With r²SCAN, we obtain for Nb8V3N12 in P-31m a heat of formation of -1.28 eV/atom.

Calculations on Ni2O2·H2O in P-1 with r²SCAN+U+rVV10 yield a heat of formation of -1.09 eV/atom.